Simulation summary

crystal & space group & case & method & remark & substitution energy [eV] \\
\hline
Ba$_{2}$CuGe$_{2}$O$_{7}$ & P$\bar{4}$2$_{1}$m & nitrogen replacing oxygen (next to 2 Ge), 1 in 28 & HSE06 & doubtful: it includes the strain energy of another functional's geometry & 5.0 \\